## Ta (space group Im-3m), Ta migration by the vacancy mechanism, path: a nearest-neighbour hop
RPBE results
migration energy: 0.71 eV

## Sigma 57 (227)[1-10] symmetrical tilt GB in tungsten with the bcc structure
r2SCAN results
distance from the centre of the largest interstitial void to the nearest atomic nucleus: 2.29 Å

## amorphous indium-gallium oxide (1:2 In:Ga), O atom (of those within 4 Å) whose 1s level changes most at an O vacancy holding one H (charge +1)
HSE06 on r2SCAN geometries results
remark: such values missed their lab check; a learned potential made the glass; some sites include a lasting rearrangement of the glass
average absolute ¹⁷O quadrupole coupling constant C_Q for 6 sites: 5.63 MHz
smallest absolute ¹⁷O quadrupole coupling constant C_Q among 6 sites: 3.30 MHz
maximum absolute nuclear quadrupole coupling constant C_Q of oxygen-17 among 6 sites: 6.92 MHz
1σ dispersion in the magnitude of C_Q (e²qQ/h) for ¹⁷O over 6 sites: 1.25 MHz

## Zn in place of one Al atom 2.7 Å below the Al-terminated γ-TiAl(110) surface, indices of the four-atom cell
rev-vdW-DF2 results
height of Zn relative to the top atomic plane of the clean surface: -2.76 Å
off-center displacement of Zn: 0.03 Å
d_min(Zn–Al): 2.73 Å
d_min(Zn–Ti): 2.84 Å
net charge on zinc (Bader partitioning): -1.01 e
maximal displacement magnitude among host atoms: 0.03 Å

## reaction acac* → CH3C(O)CHC(CH2)O* + H* on Si-terminated PtSi(011) (axes b < a < c), acac: acetylacetonate
r2SCAN+rVV10//rev-vdW-DF2 results
remark: not checked against measurements
ΔEr (each adsorbed species calculated separately): -0.81 eV

## surface reaction AlH₂I_ads → AlHI_ads + H_ads on single-crystal Mo(110)
optB88-vdW//rev-vdW-DF2 results
remark: this method puts whole depositions too far uphill; a bond is so stretched that an adsorbate may be little more than its pieces; an adsorbate has partly split
ΔEr (each adsorbed species calculated separately): -0.01 eV

## amorphous Al₂O₃ with an amorphous ZrO₂ overlayer, Zr atom (bonded to 5 O at 1.97 to 2.29 Å; 2.1 Å from the defect's centre; 0.4 Å into the amorphous ZrO2 from the interface) at an O vacancy (charge 0; 0.3 Å into the amorphous Al2O3 from the interface) in a stack
HSE06 ΔSCF results
remark: atoms' shifts narrowly missed their lab check; one small model of the interface
Zr 3d chemical shift relative to the same atom in the absence of the defect: -0.91 eV

## β-Si₃N₄ (0001) with surface densities of 6.0 nm⁻² for NH₂ and 6.0 nm⁻² for NH, surface N atom (bonded to 2 Si, and to Al of the adsorbate; 1.4 Å below the adsorbate-free surface's top heavy atom) beside the adsorbed product of the step N-AlMe(OiPr)* + NH3 → N-Al(NH2)(OiPr)* + CH4 (earlier: AlMe2(OiPr) monomer binds at N-H and loses Me as CH4), θ = 0.67 nm⁻²
r2SCAN+rVV10 results
remark: the product may have lower forms
length of the N–Si bond: 1.70 Å
substrate–adsorbate bond distance d(N–Al): 1.87 Å

## tetragonal HfO₂:Si (P42/nmc, Si at 6.25% of cations), zero external stress, random alloy modelled by one Hf₃₀Si₂O₆₄ SQS
LDA results
remark: not checked against measurements; the tetragonal cell is distorted, and is tetragonal only on average
calculated E_gap (counting any defect levels): 4.45 eV

## intermetallic KSn₂ (space group P6₃/mmc, #194), crystal structure from r2SCAN
r2SCAN + Boltzmann transport with a constant mean free path results
remark: this method missed its lab check; the bands' parts of the mean Hall coefficient nearly cancel, so unequal scattering could change even its sign
ordinary low-field Hall coefficient RH for B ∥ a at 295 K (negative for electrons): 0.043 ×10⁻¹⁰ m³/C
low-field ordinary Hall coefficient RH at 295 K for B ∥ c: -4.33 ×10⁻¹⁰ m³/C
ordinary RH at 295 K (low-field limit, directional average, negative if electron-like): -1.41 ×10⁻¹⁰ m³/C

## VN/Al₀.₆₇Sc₀.₃₃N/VN stack in short circuit ((0001)-oriented wurtzite film, V-terminated (111) electrodes), thickness 8 cation layers, zigzag-chain ordering of the minority cation, B1-VN strained to the film's in-plane lattice, single domain, abrupt interfaces, P pointing from the first layer to the last
r2SCAN+rVV10 results
remark: not checked against measurements; an electrode reconstructed
layer-resolved out-of-plane cation–anion polar shift (cation layer 7): 0.54 Å
layer-resolved out-of-plane cation–anion polar shift (cation layer 8): 0.55 Å

## reaction TeOF₄(g) + e⁻ → TeF₄⁻(g) + O(g)
ωB97M-V//ωB97X-D3(BJ) results
remark: not checked against measurements; unsure, as CCSD(T) disagrees
thermochemical threshold at 0 K: -0.44 eV